Relaxed structures from a DFT study of CH3CH(CH3)OH adsorbed on Ru(0001) precovered with 9.8 CO per nm²

They can include metastable forms and reference structures, such as a clean host or a free molecule. Learned potentials proposed many of the starting structures, and made any amorphous part.

A slab (C13H8O11Ru64), relaxed in rev-vdW-DF2 with the first 32 atoms held:
96
Lattice="10.8425 0 0 -5.4212 9.3898 0 0 0 25" pbc="T T F"
Ru 0 1.565 6
Ru 2.711 1.565 6
Ru 5.421 1.565 6
Ru 8.132 1.565 6
Ru -1.355 3.912 6
Ru 1.355 3.912 6
Ru 4.066 3.912 6
Ru 6.777 3.912 6
Ru -2.711 6.26 6
Ru 0 6.26 6
Ru 2.711 6.26 6
Ru 5.421 6.26 6
Ru -4.066 8.607 6
Ru -1.355 8.607 6
Ru 1.355 8.607 6
Ru 4.066 8.607 6
Ru 1.355 0.783 8.138
Ru 4.066 0.783 8.138
Ru 6.777 0.783 8.138
Ru 9.487 0.783 8.138
Ru 0 3.13 8.138
Ru 2.711 3.13 8.138
Ru 5.421 3.13 8.138
Ru 8.132 3.13 8.138
Ru -1.355 5.477 8.138
Ru 1.355 5.477 8.138
Ru 4.066 5.477 8.138
Ru 6.777 5.477 8.138
Ru -2.711 7.825 8.138
Ru 0 7.825 8.138
Ru 2.711 7.825 8.138
Ru 5.421 7.825 8.138
Ru 8.127 1.57 10.246
Ru -1.348 3.903 10.242
Ru 4.067 3.909 10.248
Ru 6.787 3.89 10.238
Ru -2.695 6.259 10.232
Ru -0.003 6.265 10.242
Ru 2.722 6.266 10.244
Ru 5.414 6.264 10.236
Ru -4.06 8.61 10.238
Ru 1.365 8.604 10.229
Ru 4.066 8.6 10.25
Ru 0.022 1.566 10.256
Ru 2.723 1.565 10.301
Ru 5.42 1.557 10.283
Ru 1.362 3.894 10.255
Ru -1.346 8.61 10.271
Ru 6.779 5.468 12.33
Ru 1.354 0.817 12.358
Ru 4.033 0.791 12.4
Ru 6.786 0.809 12.418
Ru 9.511 0.807 12.372
Ru 0.03 3.115 12.356
Ru 2.685 3.12 12.367
Ru 5.449 3.118 12.446
Ru 8.136 3.125 12.396
Ru -1.348 5.505 12.433
Ru 1.366 5.457 12.364
Ru 4.071 5.507 12.377
Ru -2.692 7.807 12.39
Ru -0.012 7.811 12.389
Ru 2.733 7.811 12.418
Ru 5.402 7.807 12.416
C -1.378 3.986 13.842
C 4.214 3.996 13.832
C -4.05 8.424 13.838
C -1.362 6.984 13.902
C 4.055 7.204 13.949
C 1.348 8.632 13.859
C 6.59 2.235 13.96
C 9.559 0.854 14.285
C 1.376 5.433 14.278
C 6.796 5.443 14.254
O 3.94 0.584 14.626
H -1.482 9.026 14.876
H 2.023 2.346 14.987
O -1.265 3.848 15.015
O 4.059 4.104 15.004
O -4.059 8.576 15.015
O 1.326 8.604 15.045
O 6.712 2.277 15.133
O -1.354 7.09 15.091
O 4.065 7.126 15.124
O 9.579 0.866 15.434
O 1.372 5.432 15.427
O 6.808 5.434 15.402
C 3.728 1.347 15.895
H 4.469 2.148 15.855
C 2.325 1.922 15.963
H 1.583 1.169 16.253
H 2.305 2.746 16.69
H 5.078 0.037 16.981
C 4.05 0.417 17.05
H -2.075 8.961 17.089
H 3.954 0.981 17.989

A slab (C13H8O11Ru64), relaxed in rev-vdW-DF2 with the first 32 atoms held:
96
Lattice="10.8425 0 0 -5.4212 9.3898 0 0 0 25" pbc="T T F"
Ru 0 1.565 6
Ru 2.711 1.565 6
Ru 5.421 1.565 6
Ru 8.132 1.565 6
Ru -1.355 3.912 6
Ru 1.355 3.912 6
Ru 4.066 3.912 6
Ru 6.777 3.912 6
Ru -2.711 6.26 6
Ru 0 6.26 6
Ru 2.711 6.26 6
Ru 5.421 6.26 6
Ru -4.066 8.607 6
Ru -1.355 8.607 6
Ru 1.355 8.607 6
Ru 4.066 8.607 6
Ru 1.355 0.783 8.138
Ru 4.066 0.783 8.138
Ru 6.777 0.783 8.138
Ru 9.487 0.783 8.138
Ru 0 3.13 8.138
Ru 2.711 3.13 8.138
Ru 5.421 3.13 8.138
Ru 8.132 3.13 8.138
Ru -1.355 5.477 8.138
Ru 1.355 5.477 8.138
Ru 4.066 5.477 8.138
Ru 6.777 5.477 8.138
Ru -2.711 7.825 8.138
Ru 0 7.825 8.138
Ru 2.711 7.825 8.138
Ru 5.421 7.825 8.138
Ru 0.032 1.551 10.248
Ru 8.134 1.575 10.244
Ru -1.36 3.912 10.234
Ru 1.382 3.89 10.249
Ru 4.062 3.905 10.242
Ru -0.007 6.248 10.242
Ru -2.681 6.257 10.245
Ru 2.718 6.268 10.248
Ru 5.428 6.254 10.239
Ru -4.057 8.615 10.237
Ru 1.376 8.598 10.229
Ru 2.719 1.566 10.312
Ru 5.42 1.552 10.28
Ru 6.789 3.882 10.252
Ru -1.346 8.616 10.276
Ru 4.063 8.599 10.252
Ru 8.13 3.12 12.341
Ru -1.349 5.493 12.348
Ru 1.359 0.809 12.369
Ru 4.028 0.805 12.406
Ru 6.79 0.803 12.413
Ru 9.499 0.786 12.373
Ru -0.001 3.131 12.401
Ru 2.702 3.119 12.372
Ru 5.443 3.115 12.442
Ru 6.825 5.448 12.36
Ru 1.369 5.465 12.371
Ru 4.076 5.51 12.396
Ru -2.684 7.797 12.395
Ru -0.004 7.8 12.405
Ru 2.732 7.812 12.391
Ru 5.41 7.806 12.415
C -4.062 8.439 13.812
C 6.632 2.245 13.923
C 4.282 4.053 13.866
C 4.248 7.007 13.941
C -1.296 7.114 13.89
C 1.238 8.672 13.861
C -0.383 3.368 14.25
C 9.478 0.669 14.281
C 6.98 5.375 14.269
C 1.485 5.557 14.276
O 3.895 0.585 14.65
H -2.134 9.223 14.805
O 4.14 4.093 15.041
O -4.015 8.625 14.996
O 1.344 8.615 15.039
O 6.841 2.326 15.085
O -1.31 6.96 15.066
O 4.175 7.019 15.117
H 2.138 2.461 15.221
O 9.466 0.594 15.428
O -0.608 3.505 15.376
O 7.05 5.344 15.416
O 1.549 5.616 15.423
H 4.617 2.11 15.82
C 3.851 1.342 15.937
C 2.481 1.963 16.141
H 1.733 1.212 16.43
H 2.535 2.73 16.927
H -0.18 9.351 16.872
C 4.242 0.379 17.042
H -1.905 8.944 17.126
H 4.245 0.923 17.998

A slab (C13H8O11Ru64), relaxed in rev-vdW-DF2 with the first 32 atoms held:
96
Lattice="10.8425 0 0 -5.4212 9.3898 0 0 0 25" pbc="T T F"
Ru 0 1.565 6
Ru 2.711 1.565 6
Ru 5.421 1.565 6
Ru 8.132 1.565 6
Ru -1.355 3.912 6
Ru 1.355 3.912 6
Ru 4.066 3.912 6
Ru 6.777 3.912 6
Ru -2.711 6.26 6
Ru 0 6.26 6
Ru 2.711 6.26 6
Ru 5.421 6.26 6
Ru -4.066 8.607 6
Ru -1.355 8.607 6
Ru 1.355 8.607 6
Ru 4.066 8.607 6
Ru 1.355 0.783 8.138
Ru 4.066 0.783 8.138
Ru 6.777 0.783 8.138
Ru 9.487 0.783 8.138
Ru 0 3.13 8.138
Ru 2.711 3.13 8.138
Ru 5.421 3.13 8.138
Ru 8.132 3.13 8.138
Ru -1.355 5.477 8.138
Ru 1.355 5.477 8.138
Ru 4.066 5.477 8.138
Ru 6.777 5.477 8.138
Ru -2.711 7.825 8.138
Ru 0 7.825 8.138
Ru 2.711 7.825 8.138
Ru 5.421 7.825 8.138
Ru 0.023 1.56 10.24
Ru 8.135 1.582 10.237
Ru 1.371 3.894 10.24
Ru 4.068 3.905 10.235
Ru -0.013 6.246 10.236
Ru 2.714 6.258 10.238
Ru -4.058 8.612 10.237
Ru 1.376 8.595 10.227
Ru 4.067 8.605 10.235
Ru 2.713 1.561 10.313
Ru 5.432 1.561 10.254
Ru -1.358 3.913 10.257
Ru 6.792 3.906 10.283
Ru 5.443 6.242 10.265
Ru -2.697 6.25 10.283
Ru -1.346 8.602 10.257
Ru 8.151 3.138 12.324
Ru -1.35 5.458 12.322
Ru 1.342 0.78 12.433
Ru 4.069 0.788 12.392
Ru 6.786 0.803 12.415
Ru 9.491 0.793 12.376
Ru 0.001 3.129 12.408
Ru 2.702 3.133 12.402
Ru 5.452 3.123 12.44
Ru 6.853 5.45 12.395
Ru 1.352 5.469 12.379
Ru 4.066 5.497 12.399
Ru -2.688 7.811 12.414
Ru -0.001 7.819 12.415
Ru 2.733 7.813 12.371
Ru 5.404 7.815 12.387
C 2.707 1.565 13.831
C 4.317 4.095 13.897
C 4.2 6.963 13.909
C -1.333 8.123 13.947
C -4.126 8.382 13.858
C 1.429 8.584 13.852
C 6.16 1.979 13.996
C 9.387 0.698 14.278
C 0.051 3.075 14.301
C 1.418 5.585 14.28
O 6.845 5.453 14.612
H -1.314 5.559 14.895
O 2.753 1.571 15.016
H 6.641 6.332 15.002
O 1.471 8.543 15.033
H 7.841 3.739 15.097
O 4.13 4.056 15.061
O 4.165 6.995 15.09
O -1.309 8.335 15.105
O -4.146 8.391 15.051
O 6.154 1.925 15.171
O 9.325 0.626 15.425
O 1.475 5.66 15.427
O 0.11 3.024 15.453
C 7.664 4.707 15.595
C -1.877 5.429 15.84
H -2.049 6.425 16.271
H -1.244 4.853 16.527
H 5.902 4.013 16.664
C 6.85 4.523 16.861
H 6.645 5.501 17.326
H 7.43 3.922 17.577

A slab (C13H8O11Ru64), relaxed in rev-vdW-DF2 with the first 32 atoms held:
96
Lattice="10.8425 0 0 -5.4212 9.3898 0 0 0 25" pbc="T T F"
Ru 0 1.565 6
Ru 2.711 1.565 6
Ru 5.421 1.565 6
Ru 8.132 1.565 6
Ru -1.355 3.912 6
Ru 1.355 3.912 6
Ru 4.066 3.912 6
Ru 6.777 3.912 6
Ru -2.711 6.26 6
Ru 0 6.26 6
Ru 2.711 6.26 6
Ru 5.421 6.26 6
Ru -4.066 8.607 6
Ru -1.355 8.607 6
Ru 1.355 8.607 6
Ru 4.066 8.607 6
Ru 1.355 0.783 8.138
Ru 4.066 0.783 8.138
Ru 6.777 0.783 8.138
Ru 9.487 0.783 8.138
Ru 0 3.13 8.138
Ru 2.711 3.13 8.138
Ru 5.421 3.13 8.138
Ru 8.132 3.13 8.138
Ru -1.355 5.477 8.138
Ru 1.355 5.477 8.138
Ru 4.066 5.477 8.138
Ru 6.777 5.477 8.138
Ru -2.711 7.825 8.138
Ru 0 7.825 8.138
Ru 2.711 7.825 8.138
Ru 5.421 7.825 8.138
Ru 0.008 1.567 10.237
Ru 8.115 1.565 10.25
Ru -1.337 3.901 10.22
Ru 1.356 3.901 10.24
Ru 4.064 3.913 10.225
Ru 6.784 3.896 10.247
Ru -2.702 6.259 10.241
Ru -4.067 8.611 10.214
Ru 2.73 1.557 10.284
Ru 5.429 1.561 10.286
Ru -0.006 6.27 10.25
Ru 2.735 6.263 10.259
Ru 5.409 6.255 10.255
Ru -1.353 8.601 10.288
Ru 1.362 8.603 10.254
Ru 4.068 8.59 10.253
Ru 6.777 0.768 12.345
Ru 0.008 7.822 12.347
Ru 4.104 0.744 12.406
Ru 1.344 0.813 12.393
Ru 9.459 0.778 12.372
Ru 0.01 3.117 12.385
Ru 2.687 3.124 12.422
Ru 5.441 3.112 12.444
Ru 8.127 3.115 12.395
Ru -1.35 5.497 12.4
Ru 1.362 5.499 12.374
Ru 4.059 5.502 12.402
Ru 6.768 5.475 12.354
Ru -2.696 7.797 12.386
Ru 2.711 7.813 12.354
Ru 5.403 7.816 12.434
C -4.095 8.634 13.83
C 1.492 2.292 13.93
C 6.798 2.696 13.941
C 4.061 3.731 13.891
C -1.318 3.945 13.856
C -1.538 6.959 13.899
C 4.165 7.119 13.916
C 9.417 0.801 14.282
C 1.369 5.568 14.284
C 6.711 5.566 14.274
O 3.962 0.565 14.621
H 3.125 0.122 14.883
H 1.073 9.325 14.891
O -1.293 3.925 15.039
O -3.998 8.674 15.025
O 1.407 2.313 15.108
O 6.907 2.623 15.113
O 4.04 3.88 15.066
O -1.412 7.005 15.073
O 3.98 7.127 15.082
O 9.406 0.816 15.432
O 1.366 5.6 15.433
O 6.684 5.619 15.42
C 4.746 0.773 15.872
H 5.017 1.833 15.854
C 0.566 9.292 15.875
H 0.333 8.245 16.103
H 6.705 0.282 16.616
C 3.825 0.507 17.048
H 2.947 1.168 17.023
H -1.927 8.848 17.066
H 4.377 0.706 17.978

A slab (C13H8O11Ru64), relaxed in rev-vdW-DF2 with the first 32 atoms held:
96
Lattice="10.8425 0 0 -5.4212 9.3898 0 0 0 25" pbc="T T F"
Ru 0 1.565 6
Ru 2.711 1.565 6
Ru 5.421 1.565 6
Ru 8.132 1.565 6
Ru -1.355 3.912 6
Ru 1.355 3.912 6
Ru 4.066 3.912 6
Ru 6.777 3.912 6
Ru -2.711 6.26 6
Ru 0 6.26 6
Ru 2.711 6.26 6
Ru 5.421 6.26 6
Ru -4.066 8.607 6
Ru -1.355 8.607 6
Ru 1.355 8.607 6
Ru 4.066 8.607 6
Ru 1.355 0.783 8.138
Ru 4.066 0.783 8.138
Ru 6.777 0.783 8.138
Ru 9.487 0.783 8.138
Ru 0 3.13 8.138
Ru 2.711 3.13 8.138
Ru 5.421 3.13 8.138
Ru 8.132 3.13 8.138
Ru -1.355 5.477 8.138
Ru 1.355 5.477 8.138
Ru 4.066 5.477 8.138
Ru 6.777 5.477 8.138
Ru -2.711 7.825 8.138
Ru 0 7.825 8.138
Ru 2.711 7.825 8.138
Ru 5.421 7.825 8.138
Ru 0.018 1.564 10.246
Ru 2.701 1.563 10.243
Ru -1.354 3.901 10.236
Ru 4.083 3.902 10.23
Ru -2.696 6.259 10.243
Ru 5.418 6.269 10.243
Ru -4.061 8.605 10.241
Ru -1.347 8.595 10.243
Ru 1.365 8.612 10.237
Ru 4.075 8.592 10.245
Ru 5.441 1.567 10.259
Ru 8.129 1.567 10.26
Ru 1.362 3.914 10.279
Ru 6.784 3.894 10.259
Ru 0.006 6.256 10.277
Ru 2.712 6.253 10.279
Ru 6.783 0.822 12.347
Ru 5.451 3.112 12.35
Ru 8.101 3.104 12.347
Ru 1.358 0.791 12.38
Ru 4.092 0.795 12.363
Ru 9.484 0.785 12.371
Ru 0.031 3.107 12.433
Ru 2.7 3.113 12.422
Ru 6.778 5.448 12.363
Ru -1.348 5.5 12.41
Ru 1.355 5.478 12.378
Ru 4.075 5.495 12.422
Ru -2.68 7.808 12.421
Ru -0.015 7.808 12.409
Ru 2.746 7.81 12.432
Ru 5.416 7.819 12.381
C -1.253 3.95 13.821
C 3.96 3.973 13.845
C 1.376 8.5 13.82
C 1.373 2.494 13.937
C 3.951 6.954 13.937
C -1.441 7.087 13.918
C -3.988 8.558 13.853
C 4.124 0.833 14.278
C 9.471 0.792 14.285
C 6.761 5.401 14.278
O 1.14 5.603 14.933
O -1.562 3.814 14.96
O 4.189 3.841 15.003
H 0.298 6.09 15.029
O -4.081 8.615 15.031
O 1.337 8.834 14.96
O 1.415 2.327 15.103
O -1.366 7.047 15.107
O 4.113 7.002 15.104
O 4.122 0.839 15.426
O 9.479 0.788 15.434
O 6.754 5.399 15.426
H 2.514 4.808 16.241
C 1.568 5.354 16.344
H 0.333 3.559 16.594
H 2.508 7.32 16.598
C 0.528 4.519 17.076
C 1.771 6.672 17.076
H -0.419 5.074 17.161
H 0.818 7.217 17.158
H 0.895 4.322 18.095
H 2.12 6.453 18.097
